DFT results

[HSE06 hybrid DFT] regular C-C bond with added 2 F near the interface of SiO2 on the polar faces of 4H-SiC (model 4), 1.1 Å into the 4H-SiC from interface 1, the Si face, (0001), of 4H-SiC against SiO2 (remark: one site in one model; the defect moves or rebonds away from this site; not checked against measurements): binding energy (positive if bound) relative to 2 separate atoms of interstitial F 7.2 Å into the 4H-SiC (Fermi level at the VBM of 4H-SiC) = 4.52 eV, binding energy (positive if bound) relative to 2 separate atoms of interstitial F 7.2 Å into the 4H-SiC (Fermi level at mid-gap of 4H-SiC) = 5.38 eV